We ran r2SCAN+D4+SOC on a N-for-S substitution (N<sub>S</sub>) (site 1 of 3) in ordered In<sub>3</sub>Se<sub>1.5</sub>S<sub>2.5</sub> [R3m, no. 160] (1 in 10) (remark: doubtful: it includes the strain energy of another functional's geometry) and found that its substitution energy is 1.10 eV. When a Mn-for-Pt substitution (Mn<sub>Pt</sub>) in Pt<sub>2</sub>In<sub>3</sub> [P-3m1, no. 164] (1 in 12) is calculated with r²SCAN, the substitution energy is 1.65 eV. When Se substituting for P (site 1 of 2) in Sc4P3Te [P63/mmc] (1 in 18) is calculated with r2SCAN+SOC (remark: doubtful: it includes the strain energy of another functional's geometry), the substitution energy is -0.59 eV. We ran r2SCAN+rVV10 on a Ge-for-Mn substitution (Ge<sub>Mn</sub>) (next to 3 F and 3 S) in LiMn<sub>3</sub>S<sub>4</sub>F<sub>2</sub> [P-3m1, no. 164] (1 in 9) and found that its substitution energy is 1.68 eV. When a Hf-for-vanadium substitution (Hf<sub>V</sub>) (site 2 of 2) in V<sub>2</sub>WMoSi<sub>8</sub> [P2/m, no. 10] (1 in 4) is calculated with BLYP (remark: doubtful: it includes the strain energy of another functional's geometry), the substitution energy is 0.40 eV. We ran LDA on a Rh-for-Ti substitution (Rh<sub>Ti</sub>) in alpha-PbO2-type titania (1 in 8) (remark: doubtful: it includes the strain energy of another functional's geometry) and found that its substitution energy is 7.60 eV. We ran HSE06 on an Al-for-Ge substitution (Al<sub>Ge</sub>) (site 1 of 2) in CuGe<sub>2</sub>As<sub>3</sub> [Cc, no. 9] (1 in 12) and found that its substitution energy is -0.86 eV. When a Bi-for-Ge substitution (Bi<sub>Ge</sub>) (next to 4 Si) in ordered Sn<sub>0.25</sub>Si<sub>0.25</sub>Ge<sub>0.5</sub> [P-4m2, no. 115] (1 in 16) is calculated with PET-OMat-S (machine-learned potential), the substitution energy is 0.95 eV. We ran HSE06 on a Fe-for-Cu substitution (Fe<sub>Cu</sub>) in Au<sub>3</sub>Cu<sub>2</sub> [I4/mmm, no. 139] (1 in 10) (remark: doubtful: it includes the strain energy of another functional's geometry) and found that its substitution energy is 0.37 eV. When a vanadium-for-Mo substitution (site 1 of 2) in lithium aluminum molybdate (LiAlMo<sub>2</sub>O<sub>8</sub>) [P-1, no. 2] (1 in 8) is calculated with SCAN+rVV10 (remark: doubtful: it includes the strain energy of another functional's geometry), the substitution energy is 0.88 eV. When a Pd-for-vanadium substitution (Pd<sub>V</sub>) in tetragonal lanthanum orthovanadate [I4<sub>1</sub>/amd, no. 141] (1 in 6) is calculated with PBEsol, the substitution energy is 10.71 eV. When an In-for-Al substitution (In<sub>Al</sub>) in K<sub>2</sub>H<sub>2</sub>AlOF<sub>5</sub> [Cmcm, no. 63] (1 in 4) is calculated with SCAN+rVV10 (remark: doubtful: it includes the strain energy of another functional's geometry), the substitution energy is 5.10 eV. We ran PBEsol on a Sn-for-Zn substitution (Sn<sub>Zn</sub>) in ordered Mg<sub>0.625</sub>Zn<sub>0.375</sub> [P6<sub>3</sub>/mcm, no. 193] (1 in 12) and found that its substitution energy is -0.06 eV. We ran vdW-DF3-opt1 on a Bi-for-Hf substitution (Bi<sub>Hf</sub>) in hafnium pentatelluride (HfTe<sub>5</sub>) [Cmcm, no. 63] (1 in 6) (remark: doubtful) and found that its substitution energy is 3.29 eV. We ran PET-OMat-S (machine-learned potential) on In substituting for Sc in Sc2TiSnN [P4/mmm] (1 in 12) and found that its substitution energy is 3.02 eV. When an Al-for-Sn substitution (Al<sub>Sn</sub>) in Pt<sub>2</sub>SnSi<sub>2</sub> [P6<sub>3</sub>/mmc, no. 194] (1 in 8) is calculated with PBEsol, the substitution energy is -0.62 eV.